Calculated properties

Within r2SCAN+rVV10, HfSn2F8 [C2/m, No. 12] is found to have a formation energy of -3.16 eV/atom. Rb7NbAs4 [Pmn21, No. 31] was studied in r2SCAN+rVV10, where its formation energy equals -0.60 eV/atom.